DFT results

Task: estimate the optB88-vdW on rev-vdW-DF2 geometries result for an ordered monolayer of the sulfonic acid C8H18O3S (R-SO3H → RSO3* + H*, R = octyl, H* on a surface anion) on bare tetragonal SrTiO3(001), SrO-ended (1-molecule cell, 3.3 molecules/nm²) (remark: this kind of calculation missed its lab check; such changes were mostly too negative).
Answer: change in work function after coating, taken as the vacuum-level step with band bending neglected 1.40 eV

Task: estimate the ωB97M-V/SMD//B3LYP-D4 result for the wet-etch step in which HBr in water breaks the Ge-Se bond of the GeSe cluster model GeH$_2$(OH)-SeGeH$_3$ (3 additional explicit water molecules, 1 M preassociated etchant, direct pathway without adduct formation) (remark: this method missed its lab check; the vibrations don't confirm a saddle).
Answer: G(TS) − G(separated reactants) at 25 °C for forming Ge-Br and breaking Ge-Se 67.2 kJ mol⁻¹

Task: estimate the r2SCAN meta-GGA result for Cr at the Σ13 (510) symmetric tilt grain boundary about [001] in bcc Mo (segregation site: most open Mo, boundary area per solute atom = 0.76 nm²) (remark: this method missed its lab check).
Answer: ΔE$_{seg}$ (bulk Mo substitutional reference, negative = exothermic segregation) -0.06 eV

Task: estimate the transition-state theory with Eckart tunneling on ωB97M-V//ωB97X-D3(BJ) result for the gas-phase protolysis WO(CH3O)Cl3 + CH3OH → WO(CH3O)2Cl2 + HCl (remark: this method missed its lab check on rates; overstated, as the saddle lies below the reactants).
Answer: log10 of the ratio of reaction rate to collision rate at 100 °C in the high-pressure limit -4.2, log10 of the ratio of reaction rate to collision rate at 200 °C in the high-pressure limit -4.5, log10 of the ratio of reaction rate to collision rate at 300 °C in the high-pressure limit -4.6 and log10 of the ratio of reaction rate to collision rate at 400 °C in the high-pressure limit -4.7

Task: estimate the r2SCAN on PBEsol geometries result for randomly placed interstitial C atoms in NiSi in Pnma (12.0 per 100 lattice sites, begun on the site that a DFT search chose) (remark: the interstitials may not be on their most stable site; a cell changed shape, which a film might not allow; not fully relaxed).
Answer: per-interstitial energy change for a start instead from the site picked by a machine-learned interatomic potential -0.03 eV

Q: What does harmonic transition-state theory on RPBE//rev-vdW-DF2 give for the reaction TaHCp2* → TaCp2* + H* on N-terminated ε-TaN(10-11)?
A: The log10(k$_{rev}$/s⁻¹) at 300 °C, per site at unit coverages is 5.8.

Q: What does r2SCAN+rVV10 give for the reaction O-SiH(NMe2)2* + H2O → O-SiH(NMe2)(OH)* + HNMe2 (co-reactant's ligand exchange; following O-H* + SiH(NMe2)3 → O-SiH(NMe2)2* + HNMe2; the grafted Si is bonded to one O of the surface) on a-InGaZnO$_4$ at a surface coverage of 6.9 OH/nm² (simulation cell of area 1.16 nm²) (remark: one patch of a glass that a learned potential made)?
A: The length of the newly formed Si–O bond in the product is 1.67 angstrom and the length of the newly formed H–O bond in the product is 0.97 angstrom.

Q: What does r2SCAN meta-GGA give for substitutional Cd on the Zn site at a perfect basal ⟨a⟩ screw dislocation in hexagonal ZnO (zinc oxide) in P6$_3$mc (Burgers vector 1/3⟨11-20⟩, line along ⟨11-20⟩, core structure: shuffle set, in the middle of a six-membered ring, one defect per 12.9 Å of line)?
A: The d$_{min}$(Cd–X) in bulk, X = any neighboring atom, charge state 0 is 2.16 angstrom, the Lowdin charge of Cd, bulk defect in charge state 0 is 1.44 e and the bulk defect relaxation volume (q = 0) is 7.5 Å³.